DFT results

orthorhombic Ag2InCrF7 (Imma) was studied in r2SCAN, where its maximum site-projected spin moment equals 3.560 Bohr magnetons.
Within HSE06@PBE, Hf5SiN8 (I-4) is found to have a calculated smallest valence-to-conduction band gap at the same k-point of 2.747 eV.
Within LDA, cubic barium titanium oxide (Pm-3m) (lattice fixed to that of PbTiO3) is found to have a VRH Poisson's ratio of 0.250, a polycrystalline P-wave velocity of 8.057 km/s, an aggregate shear-wave velocity VS of 4.651 km/s and a Debye temperature from elastic wave velocities of 676.2 K. Experiment gives unstrained BaTiO3 (P4mm) a longitudinal speed of sound of 5.47 km/s (thickness mode of piezoelectric plate) and a transverse speed of sound of 3.16 km/s (ceramic, poled, 90° cut to poling axis). Experiment gives unstrained BaTiO3 (tetragonal, P4mm) a Poisson's ratio of 0.332 (polycrystal, 293 K, isotropic average from single-crystal data).
hexagonal hafnium orthosilicate (P-6m2) was studied in PBEsol, where its effective mass of electrons equals 0.65 m0.
Within PBE, trigonal Al4Se3S (P3m1) is found to have a calculated smallest valence-to-conduction band gap at the same k-point of 2.228 eV.
CdNiSi2O6 (C2/c) was studied in PBE, where its cell volume per atom equals 11.5 Å3/atom.
A two-dimensional crystal of ZrSnS4 (εyy = +3%, other strain components zero, y in-plane and ⊥ shortest lattice vector) was studied in HSE06@PBE, where its calculated E_gap equals 1.06 eV.
Within PBE, tetragonal RuFe2Pt (P4/mmm) (remark: not the ground state; doubtful: it relaxed to a cell whose proportions differ from the given one's by over 8%) is found to have a magnetization M of 1.84 μ_B/atom.
trigonal Ga6PAs5 (P3m1) was studied in revPBE+D3 (remark: doubtful: it includes the strain energy of another functional's geometry), where its formation enthalpy equals -0.37 eV/atom.
tetragonal Ge4S2SeTe (I-4m2) (under 8 GPa pressure) was studied in PBE, where its volumetric change equals -10.54 %.
Within PBE+U, hexagonal Fe3MnSiO7 (P63) is found to have a cell volume per atom of 11.3 Å3/atom.
YInN2 (P4/nmm) (+1.5% biaxial strain in the (001) plane) was studied in HSE06@PBE, where its calculated smallest valence-to-conduction band gap at the same k-point equals 1.968 eV.
monoclinic HfGeSiN4 (Cm) was studied in PBE, where its min. Hf–1NN distance equals 2.029 Å and its longest Hf bond length in the first coordination shell equals 2.246 Å.
InCrO3 (Pna21) (spins alternating (001) planes) was studied in PBE, where its magnetization M equals 0.00 μ_B/atom.
Cd4SeTe3 (Pmm2) was studied in LDA, where its cell volume per atom equals 32.0 Å3/atom.
antiperovskite Ca3NBi was studied in r2SCAN, where its calculated E_gap equals 0.74 eV.